crystal & system & method & result \\
\hline
α-cristobalite SiO$_2$(101) slab with 4.9 single Si–OH groups per square nanometer of surface & reaction O-Sn(OMe)3* + H2O → O-Sn(OH)(OMe)2* + MeOH (co-reactant's ligand exchange; following O-H* + Sn(OMe)4 → O-Sn(OMe)3* + MeOH; the grafted Sn is bonded to one O and one OH of the surface), calculated in a cell of 1.63 square nanometers & r²SCAN+rVV10 & ZPVE correction to ΔE‡ referenced to the adsorbed reactants -0.08 eV; zero-point energy of the transition state relative to that of the isolated reactants 0.02 eV; ZPE(adsorbed pre-reaction complex) − ZPE(separated reactants) 0.10 eV; reaction zero-point energy change ΔZPE (infinitely separated reactants to infinitely separated products) 0.05 eV \\
Si(110), with one H on each top Si atom & etch step (*Si)(*SiH)2Si• + C2F6(g) → (*Si)(*SiH)2SiF + CF3(CF2)(g) (the dangling bond taking F from C2F6), 1.25 nm² cell & r²SCAN+rVV10 & barrier ZPE correction (referenced to the adsorbed initial state) -0.07 eV; ZPE(TS) − ZPE(separated reactants) -0.06 eV; zero-point energy term in the adsorption energy of the pre-reaction complex 0.01 eV; ZPVE term in ΔE$_r$ (sep. reactants → sep. products) -0.05 eV \\